Crystal & Case & Theory & Remark & Result \\
\hline
K + Zr system (two neutral atoms in free space) & lowest electronic state found, head-on collision, vs. center-of-mass energy & scalar-relativistic r2SCAN & not checked against measurements & distance of closest approach (at 300 eV) 0.813 Å; distance of closest approach (at 1000 eV) 0.557 Å; distance of closest approach (at 3000 eV) 0.3817 Å \\
gas-phase reaction e + HOCH2CH2OH → HOCHCH2OH + H⁺ + 2e & parent molecule: ethylene glycol & r2SCAN-D4//ωB97X-D3(BJ) & - & thermochemical threshold energy at 0 K 17.35 eV \\
gaseous GaMe2(NMe3) & name: dimethyl(trimethylamine)gallium & binary-encounter-Bethe (BEB) theory on Hartree-Fock orbitals with an ωB97M-V threshold & not checked against measurements & total electron-impact ionization cross section at 50 eV 18.8 Å²; total electron-impact ionization cross section at 70 eV 19.9 Å²; total electron-impact ionization cross section at 100 eV 19.3 Å²; total electron-impact ionization cross section at 200 eV 15.4 Å²; total electron-impact ionization cross section at 500 eV 9.16 Å²; total electron-impact ionization cross section at 1000 eV 5.63 Å² \\
gas-phase dissociative ionization e⁻ + InMe(NH2)2 → In(NH2)2⁺ + CH3 + 2 e⁻ & - & B2GP-PLYP-D3(BJ)//ωB97X-D3(BJ) & not checked against measurements & thermochemical threshold energy at 0 K 9.33 eV \\
electron-induced fragmentation of a free Al(NH2) molecule into a singly charged aluminum cation, neutral NH2 and 2 outgoing electrons & - & B2GP-PLYP-D3(BJ)//ωB97X-D3(BJ) & not checked against measurements & thermochemical threshold energy at 0 K 10.21 eV \\
Ru at the Cu(111)/bcc Ta(110) coincidence interface & area per solute 0.78 nm², surface cell ratio 14:10, relative rotation 10.2°, residual Ta strain 3.1% / -2.7% & r2SCAN & not checked against measurements; an idealized interface, with no sites tried inside the Ta; the conductor would break within itself first & free-surface segregation energy from a substitutional site in bulk Cu (negative if bound) (solute on the Ta fracture surface) -1.26 eV \\
freestanding (011)-oriented HfO2 thin film 8 cation layers thick, cut from the ferroelectric orthorhombic Pca2_1 phase & bare slab, polar direction along c, face labels follow the polarization of the bulk-truncated structure & r2SCAN on r2SCAN+rVV10 geometries & not checked against measurements & energy of the crystal that it was cut from relative to the bulk monoclinic (P21/c) phase 61.7 meV per cation \\
wz-GaN:Zn,Nb with 16.7% Zn and 8.33% Nb as percentages of all cation sites & cell and ions relaxed to zero stress, single Ga36Zn8Nb4N48 SQS cell & PBEsol & not checked against measurements & longitudinal sound speed along c at open circuit 7.38 km/s \\
Si-N cleavage reaction in the SiN_x wet etch by aqueous HF (model cluster Si(NH2)(OH)2-NHSiH3) & plus 3 explicit H2O, etchant conc. 1 M, proceeding associatively & r2SCAN-D4/SMD//B3LYP-D4 & this method missed its lab check; in ωB97M-V/SMD it lies below a neighboring minimum, so is no barrier from that side & Gibbs energy of the second transition state relative to the separated reactants (H transfer, 25 °C) -4.6 kJ/mol; Gibbs energy of the third transition state relative to the separated reactants (2 H transfers, 25 °C) -6.7 kJ/mol \\
gaseous SbI & name: antimony monoiodide & B2GP-PLYP-D3(BJ)//ωB97X-D3(BJ) & not checked against measurements; probably a little low, as the bonds to iodine come out too short & vertical electron affinity 1.45 eV; anion vertical detachment energy 1.59 eV \\
splitting of chemisorbed SiBrCl3 into adsorbed SiCl3 and a bromine adatom on Si-terminated TaSi2(10-12) & - & harmonic transition-state theory on rev-vdW-DF2 & this method missed its lab check on barriers & log10 of the forward rate constant in s⁻¹ (200 °C) 8.4; log10 of the forward rate constant in s⁻¹ (300 °C) 9.2; log10 of the forward rate constant in s⁻¹ (400 °C) 9.6; log10 of the backward rate constant in s⁻¹ (300 °C, per site at unit coverages) -1.5; log10 of the reaction probability per collision from the gas (300 °C) -3.9 \\
intermediate in the aqueous cleavage of the Si-H bond of Si(OSiH3)3-H (a cluster model of silicon's native oxide) by HF2⁻ with NH4⁺ & 3 further explicit waters, etchant at 1 mol/L, its parts already together, associative path; at this point: adduct & ωB97M-V/SMD//B3LYP-D4 & - & Si-H Wiberg bond order (bond to the leaving group) 0.82; intrinsic atomic orbital charge on the central Si 1.63 e; intrinsic atomic orbital charge on the leaving H -0.23 e; Si-F Wiberg bond order (new bond) 0.37 \\